Calculated properties

At the r2SCAN+rVV10 level, Fe(100)/NdOCl(001) (remark: this method failed a lab check: work of separation) shows a work of separation of 0.433 J/m².
At the r2SCAN+rVV10 level, Ir₂Si(010)/MgO(100) shows a shortest distance across of 1.78 Å and an interface dipole of 1.98 eV.
At the r2SCAN+rVV10 level, YMg(110)/cubic GaN(110) (remark: this method failed a lab check: work of separation) shows a work of separation of 2.71 J/m².
According to r2SCAN+rVV10 with HSE06 band edges, SrZnO₂(001) deposited on RbTmS₂(0001) (remark: 4f levels left out) has a valence offset (film less substrate) of -3.16 eV and a conduction offset (film less substrate) of -2.49 eV.
According to HSE06, tetragonal Be₂HfF₈ [I4₁/acd, no. 142] has a computed least direct gap of 9.16 eV.
According to r2SCAN with hybrid band edges, amorphous Ba₀.₆Si₀.₄O₁.₀₂N₀.₂₅ on 4H-SiC (remark: a learned potential made the glass; this method failed a lab check: barrier for electrons) has an electron barrier of 0.701 eV.
According to r2SCAN+rVV10 with HSE06 band edges, HfS₂(0001) deposited on SbI₃(0001) has a valence offset (film less substrate) of -0.640 eV and a conduction offset (film less substrate) of -0.983 eV.
According to r2SCAN, Sc-doped Cu at 600 K has a free energy of segregation to grain boundaries of -0.830 eV, a segregation energy at the deepest site of -0.983 eV and a volume added per dissolved atom of 9.34 Å³.
At the r2SCAN level, tetragonal ordered Mg₀.₅Zn₀.₅Be₃O₄ [I4̄m2, no. 119] shows a volume of 7.9 Å³ per atom.
According to r2SCAN+rVV10 with HSE06 band edges, Fm-3m Xe(100) on Ibam Ba2ZnAs2(010) has a valence offset (film less substrate) of -5.32 eV and a conduction offset (film less substrate) of 0.533 eV.
According to r2SCAN+rVV10, SrZn₂As₂(0001)/Sb₂Te₂Se(0001) has a work of separation of 0.486 J/m², a shortest distance across of 2.86 Å and an interface dipole of 0.523 eV.
According to r2SCAN, hexagonal ZrTi₂W₂AlC₄ [P6₃/mmc, no. 194] has an energy of formation of -0.61 eV per atom.
According to r2SCAN+rVV10 with HSE06 band edges, a film of Co₂Si(001) on SrO(100) (remark: this method failed a lab check: a barrier's change between two metals on one substrate) has an electron barrier of 1.32 eV and a hole barrier of 3.45 eV.
At the r2SCAN+rVV10 with HSE06 band edges level, Ta(110)/YAlO₃(100) (orthorhombic perovskite type) shows an electron barrier of 2.89 eV.
At the r2SCAN+rVV10 with HSE06 band edges level, a film of Nb₃Pt(100) on LiCl(100) (remark: this method failed a lab check: a barrier's change between two metals on one substrate) shows an electron barrier of 3.33 eV and a hole barrier of 4.56 eV.
According to r2SCAN+rVV10, Al(110)/cubic ZnS(110) has a shortest distance across of 2.31 Å and an interface dipole of -0.387 eV.